interstitial H near the interface of SiO2 with the polar 4H-SiC faces, (0001) and (000-1), 1.1 Å into the amorphous SiO2 from interface 2, the C face, (000-1), of 4H-SiC against SiO2, bonded to 1 O at charge +1, bonded to 1 O at charge -1, Fermi level at the VBM of 4H-SiC, against H2 molecules by HSE06 hybrid DFT (remark: one site in one model; probably a metastable form; the H stays a proton, with its electrons on the stack's own atoms; its depth differs with its charge; not checked against measurements) -> E_f (q = -1) 0.73 eV
cyclo[CCCCHCHCH] adsorbed on Ru(10-15) by rev-vdW-DF2 (remark: this method missed its lab check) -> formation energy (reference species: CH4(g), H2(g)) 5.90 eV
cyclo[CH(SiCl2)CHCHCHCH] adsorbed on Si-terminated IrSi(011) (axes b < a < c) by RPBE//rev-vdW-DF2 (remark: the same calculation in rev-vdW-DF2 missed its lab check) -> formation energy referenced to gas-phase HCl, SiH4, CH4 and H2 4.14 eV
F interstitial in amorphous In-Ga-O (In:Ga = 1:1), at a site where it rests at charge -1 as a fluoride ion, with F bonded to In at 2.17 Å, In at 2.24 Å, In at 2.33 Å, Fermi level at the conduction band minimum, against ½F2 by HSE06 hybrid DFT (remark: a learned potential made the glass; not checked against measurements; one site in one model) -> E_f (q = -1) -2.77 eV
V_O near an interface of HfO2/SiO2/Si(001), 4.5 Å into the amorphous HfO2 from interface 2, the first interface of SiO2 with HfO2, at a site bonded to 3 Hf, Fermi level at the VBM of Si, against O2 molecules by HISS (remark: one site in one model; not converged with the cell's size; a lower structure may be missing; not checked against measurements) -> E_f (q = +2) 3.46 eV
an interstitial N2 molecule in amorphous In-Ga-Zn oxide (In:Ga:Zn = 1:2:1), at a site beside a void where it rests at charge 0 as an N2 molecule, with N bonded to Zn at 2.36 Å, and N bonded to no metal, Fermi level at the conduction band minimum, against N2 gas by r2SCAN meta-GGA (remark: a learned potential made the glass; not checked against measurements; without dispersion; one site in one model; includes a lasting rearrangement of the glass) -> E_f (q = 0) 1.05 eV
interstitial O in amorphous In-Ga-Zn-O with an In:Ga:Zn atomic ratio of 2:1:1, at a site where it rests at charge 0 as a peroxide ion, with O bonded to In at 2.12 Å, In at 2.22 Å, and O bonded to Zn at 2.01 Å, In at 2.16 Å, Fermi level at the conduction band minimum, against ½O2 by r2SCAN meta-GGA (remark: a learned potential made the glass; not checked against measurements, and a related check on crystals missed; one site in one model) -> E_f (q = 0) 0.39 eV, E_f (q = -2) 0.10 eV
CCN on the Ni/Si-terminated (111) surface of NiSi by RPBE//rev-vdW-DF2 (remark: the same calculation in rev-vdW-DF2 missed its lab check) -> formation energy relative to CH4(g), NH3(g) and H2(g) 4.50 eV
CH2C(CH)O adsorbate on NiSi2(111), Si-terminated by r2SCAN+rVV10//rev-vdW-DF2 (remark: the same calculation in rev-vdW-DF2 missed its lab check) -> formation energy relative to CH4(g), H2O(g) and H2(g) 3.43 eV
substitutional F on the O site in amorphous In-Ga-O (In:Ga = 2:1), at an O site originally bonded to Ga at 1.85 Å, In at 2.17 Å, In at 2.18 Å, Ga at 2.23 Å, Fermi level at the conduction band minimum, against ½F2 and ½O2 by HISS (remark: a learned potential made the glass; not checked against measurements; one site in one model) -> E_f (q = +1) -0.40 eV, E_f (q = -1) 0.86 eV
cyclo[CH2CH2CH2CH2CH] surface species on molybdenum (110) by optB88-vdW//rev-vdW-DF2 (remark: the same calculation in rev-vdW-DF2 missed its lab check) -> formation energy (reference species: CH4(g), H2(g)) 2.99 eV
CH3CH(CH3)O adsorbed on Rh(111) by optB88-vdW//rev-vdW-DF2 (remark: the same calculation in rev-vdW-DF2 missed its lab check) -> formation energy relative to CH4(g), H2O(g) and H2(g) 1.43 eV
SiHI adsorbed on Mo/Si-terminated tetragonal MoSi2(110) by r2SCAN+rVV10//rev-vdW-DF2 (remark: the same calculation in rev-vdW-DF2 missed its lab check; some starts fell apart, so it may be short-lived) -> formation energy relative to SiH4(g), HI(g) and H2(g) -1.97 eV
CH3CH(CH3)O adsorbate on Al3Ti(110), Al-terminated by r2SCAN+rVV10//rev-vdW-DF2 (remark: the same calculation in rev-vdW-DF2 missed its lab check) -> formation energy relative to CH4(g), H2O(g) and H2(g) 0.76 eV
EtCp adsorbed on Ni-terminated δ-Ni2Si(100) (axes b < a < c) by RPBE//rev-vdW-DF2 (remark: the same calculation in rev-vdW-DF2 missed its lab check) -> formation energy (reference species: CH4(g), H2(g)) 7.61 eV
O/CoSi(100) (Co/Si termination, Si precoverage 15.4 nm⁻²), 1.17 nm² cell by optB88-vdW//rev-vdW-DF2 (remark: the same calculation in rev-vdW-DF2 missed its lab check on clean surfaces) -> formation energy (reference species: H2O(g), H2(g)) -1.51 eV, ΔΔE_ads vs. clean surface (positive = weaker binding) -0.93 eV